Calculations on Cu2AlBSe4 [I-4, #82] (-1.5% uniaxial strain parallel to [001]) with HSE06 yield a calculated lowest direct band-gap energy E_dir of 2.600 eV, an energy difference ΔE with respect to the unstrained lattice of 0.895 meV per atom and a σ_uniaxial (tensile > 0) of -0.975 GPa.
With rev-vdW-DF2, we obtain for Cs2HfBrI5 [I4mm] a calculated band gap of 2.15 eV.
Calculations on MgPtAgIn [F-43m, #216] with r2SCAN yield an E_form of -0.49 eV/atom.
Calculations on Ga2Al2N3P [P3m1, #156] with PET-OMat-S (machine-learned potential) (remark: without LO-TO splitting) yield a top zone-centre optical mode of 709 1/cm.